First-principles data

When I on C's site in 4H-SiC in P63mc (on the 2b site with 4 Si neighbours at a mean 1.88 Å) is calculated with DD-RSH-CAM (remark: this charge state isn't settled), the closest iodine–silicon distance, charge state 0 is 2.41 Å, the I dopant offset from the lattice site at q = 0 is 0.07 Å, the closest iodine–silicon distance, charge state -1 is 2.40 Å and the I dopant offset from the lattice site at q = -1 is 0.12 Å.
We ran HSE on I at a substitutional site in Si and found that its closest iodine–silicon distance, charge state +2 is 2.70 Å, its I dopant offset from the lattice site at q = +2 is 0.04 Å, its closest iodine–silicon distance, charge state +1 is 2.70 Å, its I dopant offset from the lattice site at q = +1 is 0.04 Å, its closest iodine–silicon distance, charge state 0 is 2.68 Å and its I dopant offset from the lattice site at q = 0 is 0.41 Å.
When I on the Ge site in GeSi3 in P-4m2, tetragonal (alloy with an ordered atomic arrangement) is calculated with HSE, the closest iodine–silicon distance, charge state +2 is 2.72 Å, the I dopant offset from the lattice site at q = +2 is 0.04 Å, the closest iodine–silicon distance, charge state +1 is 2.71 Å, the I dopant offset from the lattice site at q = +1 is 0.09 Å, the closest iodine–silicon distance, charge state 0 is 2.68 Å and the I dopant offset from the lattice site at q = 0 is 0.32 Å.
When I on the Ge site in zinc-blende GeSi is calculated with DD-RSH-CAM, the closest iodine–silicon distance, charge state -1 is 2.63 Å and the I dopant offset from the lattice site at q = -1 is 0.15 Å.